DFT results

Q: What does GFN1-xTB (tight binding) give for ordered Sn0.1Ge0.6Si0.3 [Cm, #8] (+1.2% uniaxial strain along [100]) (remark: doubtful: the gap is so narrow that the bands may be crossed or inverted)?
A: The computed E_g is 0.03 eV.

Q: What does revPBE give for IrSe2 [P42/mnm]?
A: The mean density of states in a window of roughly ±0.2 eV centred on E_F is 1.203 states/eV per atom.

Task: estimate the PW91 result for PdCd3 [Pm-3m, #221] (+3% uniaxial strain along [001], other dimensions held).
Answer: mean density of states in a window of roughly ±0.2 eV centred on E_F 0.323 states/eV per atom, mean magnitude of the group velocity on the Fermi surface 11.51 10⁵ m/s, strain energy 4.787 meV/atom and uniaxial tensile stress (negative in compression) 2.625 GPa

Q: What does PBEsol+U give for NiAlF5 [C2/m]?
A: The cell volume per atom is 11.5 Å3/atom.

Task: estimate the optB88-vdW result for InGaO3 [R32, #155] (-1.5% biaxial strain in the (11-20) plane, other dimensions held) (remark: doubtful).
Answer: hole conductivity effective mass (directional harmonic mean) 2.415 mₑ

Q: What does HSE06@PBE give for a sheet of MoTe4Br (+2% uniaxial strain in its plane, at right angles to a shortest lattice vector)?
A: The computed E_g^dir is 1.651 eV.

Q: What does DFT (PBE) give for ordered Hf0.5Zr0.5 [R-3m, #166]?
A: The bulk modulus is 102 GPa.

Task: estimate the GFN1-xTB (tight binding) result for ordered W0.25Mo0.75S1.5Se0.5 [P-6m2, #187] (+2.25% uniaxial strain along [11-20]).
Answer: hole conductivity effective mass (directional harmonic mean) 1.165 mₑ, strain energy 3.956 meV/atom and uniaxial tensile stress (negative in compression) 3.042 GPa

Task: estimate the HSE06@PBE result for cubic double perovskite barium zinc tungstate.
Answer: computed E_g^dir 4.905 eV

Q: What does DFT (PBEsol) give for Li2CuCl3 [P-3m1]?
A: The effective mass of electrons is 0.42 mₑ.

Task: estimate the DFT (PBEsol) result for a sheet of WMoSe4.
Answer: computed E_g^dir 1.464 eV

Q: What does MACE-MPA-0 (machine-learned potential) give for NaPb [P4/mmm]?
A: The Hill-averaged shear modulus G_H is 11.84 GPa, the aggregate Young's modulus Y (VRH) is 30.55 GPa, the elastic stiffness coefficient c11 is 47.91 GPa, the elastic stiffness coefficient c12 is 16.64 GPa, the elastic stiffness coefficient c13 is 17.31 GPa and the elastic stiffness coefficient c33 is 27.80 GPa.

Task: estimate the DFT (PBEsol) result for wurtzite gallium(III) nitride [P6_3mc, #186] (+1% biaxial strain in the (0001) plane).
Answer: hole conductivity effective mass (directional harmonic mean) 0.397 mₑ, strain energy 2.880 meV/atom and mean in-plane stress σ_∥ (positive = tensile) 4.138 GPa
Measurements on unstrained GaN (P63mc) find a hole mass of 0.6 m_e (density-of-states).

Q: What does PET-OMat-S (machine-learned potential) give for Au3NiSn4 [P2/m, #10]?
A: The lowest zone-centre optic mode frequency (negative when imaginary) is 18.15 cm-1.

Task: estimate the GFN1-xTB (tight binding) result for rhombohedral graphite (C) [R-3m] (started as C2/m).
Answer: bulk modulus 181 GPa
Experiment gives C (diamond) a bulk modulus of 443 GPa (isothermal).

Q: What does DFT (PBE) give for In3Al2BN6 [P31m, #157] (remark: without LO-TO splitting)?
A: The maximum zone-center phonon frequency (no LO-TO splitting) is 893 cm-1.

Q: What does DFT (PBE) give for ordered AlP0.5As0.5 [P-4m2, #115] (+3% shear strain between [100] and [001])?
A: The strain energy is 3.464 meV/atom and the stress in shear is 1.671 GPa.

Task: estimate the rVV10 result for SnHgSeTe [Pm, #6].
Answer: ρ 7.433 g/cm^3, average nearest-neighbor distance 2.947 Å, length of lattice vector a 4.339 Å, unit-cell parameter b 4.322 Å, unit-cell parameter c 12.53 Å and interaxial angle β in the conventional cell 90.09 deg

Q: What does DFT (PBE) give for AlTaO4 [P-4m2] (remark: doubtful: it includes the strain energy of another functional's geometry)?
A: The formation energy is -2.65 eV atom⁻¹.

Q: What does DFT (PBEsol) give for MnZn3 [Pm-3m] (remark: not the ground state)?
A: The bulk modulus is 103 GPa.

Q: What does GFN1-xTB (tight binding) give for NbWMoS6 [Cm, #8]?
A: The mean density of states in a window of roughly ±0.2 eV centred on E_F is 0.649 states/eV per atom.

Q: What does r2SCAN meta-GGA give for ordered GaP0.5As0.25Sb0.25 [Pm, #6]?
A: The computed E_g^dir is 0.326 eV.

Q: What does DFT (PBE) give for SrAl2PbO6 [Imm2] (at 3 GPa)?
A: The length of lattice vector a is 5.423 Å, the unit-cell parameter b is 7.587 Å, the unit-cell parameter c is 5.280 Å, the ρ is 6.800 g/cm^3, the average nearest-neighbor distance is 1.982 Å and the average Pb-site bond length (5 nearest neighbors) is 2.249 Å.

Q: What does r²SCAN+rVV10 give for a sheet of PbI2?
A: The CBM depth below vacuum is 3.79 eV.